First-principles data

According to EV93, SrRhO6Br [P312, trigonal] has a theoretical energy gap of 0.83 eV.
According to r2SCAN+D3(BJ), Sr3Ga [P4/mmm, tetragonal] (remark: doubtful: it includes the strain energy of another functional's geometry) has a formation energy from the elements of -0.21 eV atom⁻¹.
At the PBEsol level, CoPt2Cu [P4/mmm, tetragonal] shows a net magnetic moment μ of 0.63 Bohr magnetons per atom.
According to HSE06, La2O3 [Pnma] has a theoretical energy gap of 3.89 eV. When La2O3 (P-3m1) is measured, the band gap is 5.5 eV.